K2UMoO6 (I4/mmm) was studied in hybrid DFT (HSE06), where its computed band gap equals 1.24 eV.

Na2BeSe2 (Ibam, No. 72) was studied in hybrid DFT (HSE06), where its computed band gap equals 3.80 eV.

Within hybrid DFT (HSE06), Rb2SnS3 (C2/m, No. 12) is found to have a computed band gap of 3.41 eV.

Within hybrid DFT (HSE06), LaMn4S8 (R-3m) is found to have a computed band gap of 0.00 eV.

Within hybrid DFT (HSE06), Bi2MnInO6 (P1, No. 1) is found to have a computed band gap of 2.51 eV.

Within hybrid DFT (HSE06), NaMn(CO3)2 (P-1, No. 2) is found to have a computed band gap of 2.99 eV.

Within r²SCAN+U, PbFe3(CO3)4 (C2, No. 5) is found to have a computed band gap of 3.06 eV.

CsTl2InF6 (R-3m, No. 166) was studied in hybrid DFT (HSE06), where its computed band gap equals 5.63 eV.

Within DFT (r2SCAN), Th2In (I4/mcm) is found to have a computed band gap of 0.00 eV.

GaTaSe2 (P-6m2, No. 187) was studied in hybrid DFT (HSE06), where its computed band gap equals 0.00 eV.

Within hybrid DFT (HSE06), MgFe4(PO4)4 (P-1, No. 2) is found to have a computed band gap of 1.82 eV.

Within hybrid DFT (HSE06), Rb3Ag2F9 (P-3m1, No. 164) is found to have a computed band gap of 2.84 eV.

Within GW (G0W0@r²SCAN), In2Se3 (Imm2, No. 44) is found to have a computed band gap of 1.41 eV. When In2Se3 (phase not stated) is measured, the band gap is 1.3 eV.

Bi2InS4Cl (C2/m, No. 12) was studied in hybrid DFT (HSE06), where its computed band gap equals 2.34 eV.

Na3Sc2MoO6 (C2/m, No. 12) was studied in hybrid DFT (HSE06), where its computed band gap equals 3.09 eV.

MgCdTe2 (R3m) was studied in hybrid DFT (HSE06), where its computed band gap equals 2.22 eV.

Within hybrid DFT (HSE06), C8H14CuN4O6 (P21) is found to have a computed band gap of 4.17 eV.

Within hybrid DFT (HSE06), Ce2NiSe4 (P21/m) is found to have a computed band gap of 0.00 eV.

Na2PdS2 (Immm, No. 71) was studied in hybrid DFT (HSE06), where its computed band gap equals 1.63 eV.

Within DFT (r2SCAN), NpO2(SO4) (P21/c, No. 14) is found to have a computed band gap of 1.11 eV.

Within hybrid DFT (HSE06), GaMoO3 (C2/c, No. 15) is found to have a computed band gap of 2.42 eV.

Within hybrid DFT (HSE06), Sr2PdSi (R3m, No. 160) is found to have a computed band gap of 0.00 eV.

Cs2MgTiS4 (Fddd) was studied in hybrid DFT (HSE06), where its computed band gap equals 3.29 eV.

LiAg2IBr6 (P1, No. 1) was studied in r²SCAN+rVV10, where its computed band gap equals 0.84 eV.